Computed values

Crystal  System  Method  Remark  Segregation energy at the most stable site, relative to a substitutional site in bulk Ru (negative = favorable segregation) [eV]
Zr at the [1-100](11-22) STGB in hcp Ru (tilt axis [1-100], boundary plane (11-22))  one solute atom per 0.95 nm²  RPBE  the same calculation in r2SCAN missed its lab check  -0.55